First-principles data

Task: estimate the HSE06 result for ordered SrS0.8Se0.2 (C2/m).
Answer: computed minimum direct band gap 3.705 eV